DFT results

rVV10 gives InGa5Se5S in Cm an effective mass of electrons of 0.07 m₀.

PBEsol predicts that BaCaLa<sub>2</sub>Ir in P4/mmm has an elastic stiffness constant C<sub>33</sub> of 59.65 GPa, an elastic stiffness constant C<sub>44</sub> of 12.64 GPa, a free-carrier plasma energy averaged over all directions of 2.792 eV, a basal-plane Drude plasma energy ħω_p of 2.712 eV, a bare c-axis plasma frequency ω<sub>p</sub>,c of 2.946 eV and a direction-averaged resistivity scaling figure of merit (ρ<sub>0λ</sub>) of 23.44 10⁻¹⁶ Ω m².